Computed values

1. ZnSc4Zr [P4/mmm]: HSE12s average DOS within approximately ±0.2 eV of the Fermi level 0.805 states/eV per atom
2. ordered Sc0.5Al0.5N [R-3m], ε_biax = +3% in the (0001) plane, all other strains zero: LDA calculated direct band gap 1.615 eV
3. ordered Sn2Se0.5S2.5 [Pm]: HSE average DOS within approximately ±0.4 eV of the Fermi level 0.309 states/eV per atom
4. VWSi2C4 [P3m1], at the lattice parameters of HfWSi2C4: r²SCAN (remark: without LO-TO splitting) highest Γ-point phonon frequency 714 1/cm
5. RhZn2Ga [P4/mmm]: r²SCAN-L (remark: doubtful: it includes the strain energy of another functional's geometry) formation energy per atom -0.29 eV atom⁻¹
6. RuPdZnGa [Pmmm]: LDA (remark: doubtful: it includes the strain energy of another functional's geometry) formation energy per atom -0.42 eV atom⁻¹
7. Nb4C2SiSn [P-6m2]: PET-OMAD-S (machine-learned potential) (remark: without LO-TO splitting) highest Γ-point phonon frequency 616 1/cm
8. Mg2CdZnO4 [P-4m2], +0.5% uniaxial strain parallel to [001]: GGA-PBEsol cell volume per atom 12.9 Å³/atom
9. K2Bi2O5 [P1]: EV93 (remark: doubtful) hole effective mass (harmonic mean over directions) 3.993 m₀
10. RuNiCuAl2 [I4mm]: GGA-PBEsol cell volume per atom 12.3 Å³/atom
11. AlB2-type niobium diboride [P6/mmm]: GGA-PBEsol (remark: without LO-TO splitting) highest Γ-point phonon frequency 807 1/cm
12. TiTa2Nb5 [I4/mmm], at the lattice parameters of TiTa2W5: HISS+SOC average DOS within approximately ±0.2 eV of the Fermi level 1.061 states/eV per atom
13. corundum-type chromium sesquioxide: AM05 (remark: not the ground state) magnetic moment per atom 1.20 μB per atom
14. chalcopyrite CuBSe2, (001) biaxial strain, ε = +1%: GGA-PBEsol E_strain 1.446 meV per atom, average in-plane stress (tensile positive) 1.380 GPa
15. TiW3CN3 [P-6m2]: BEEF-vdW cell volume per atom 10.2 Å³/atom
16. Ag5Cu4 [I4/mmm]: r²SCAN (remark: without LO-TO splitting) highest Γ-point phonon frequency 182 1/cm